Simulation summary

Task: estimate the WC result for As₄CdGaInSi [No. 82].
Answer: energy of mixing from CdIn2SiAs4 and CdGa2SiAs4 in the I-42m structure -1.400 meV/atom